Compound & Space group & System & Theory & Remark & Result \\
\hline
monoclinic Be4P6N12S & Cm & (20-1)-oriented surface & r2SCAN meta-GGA & may be polar & surface energy per unit area 1.24 J m⁻² \\
tetragonal Ba2Ru2HgAs2 & I4/mmm & - & r²SCAN+rVV10 & - & elastic bulk modulus 57 GPa; shear modulus μ 35 GPa; modulus of elasticity in tension 87 GPa \\
CaLa2PtGe2 & P21/m & - & r2SCAN meta-GGA & - & current spin polarisation (positive for majority spin) 0.0 % \\
orthorhombic Ca(OCN)2 & Fdd2 & - & r2SCAN meta-GGA & - & calculated smallest direct gap 5.70 eV \\
orthorhombic LuNiSi3 & Cmmm & (131)-oriented surface, spin-unpolarized & r2SCAN meta-GGA & - & work function 4.29 eV \\
trigonal ThSiTe & P-3m1 & (0001)-oriented surface & r²SCAN+rVV10 & - & work function 5.46 eV \\
triclinic NbSe2Br2 & P-1 & - & HSE06 hybrid DFT & - & calculated band gap Eg 1.85 eV \\
tetragonal BaAcGaO4 & I4mm & - & r2SCAN meta-GGA & - & shear modulus μ 62 GPa; modulus of elasticity in tension 162 GPa \\
rhombohedral CaAl2O(BO3)2 & R32 & - & r²SCAN+rVV10 & - & formation enthalpy -3.08 eV per atom \\
MoS2: monolayer MoS2 with 1 Cl, 1 N and 1 H added, and 1 S removed, structure 7c8c3c & - & - & PBEsol & - & energy difference ΔE with respect to the starting configuration -1.75 eV \\
monoclinic LaAg3O6 & C2/m & (001)-oriented surface & r²SCAN+rVV10 & - & IP 6.05 eV \\
orthorhombic LSAO (SrLaAlO4) & Cmcm & - & r2SCAN meta-GGA & - & formation enthalpy -3.44 eV per atom \\